Computed values

Co(cyclo[CCHCHCHCH])(CO)2 adsorbed on Si-terminated CoSi2(111) | rev-vdW-DF2 (remark: some starts fell apart, so it may be short-lived) | shortest Co–Si bond length between adsorbate and surface 2.52 angstrom | shortest adsorbate-surface Co-Co bond length 2.74 angstrom | shortest C–Si bond length between adsorbate and surface 1.87 angstrom | longest Co–C bond in the adsorbed species 2.14 angstrom | longest C–C bond in the adsorbed species 1.45 angstrom | longest C–O bond in the adsorbed species 1.19 angstrom
Co(PF3)4 adsorbed on the Si-precovered (12.8 nm⁻²), Co/Si-terminated (100) surface of CoSi, slab cell with a surface area of 1.56 nm² | rev-vdW-DF2 | shortest Co–Si bond length between adsorbate and surface 2.51 angstrom | longest Co–P bond in the adsorbed species 2.10 angstrom | longest F–P bond in the adsorbed species 1.59 angstrom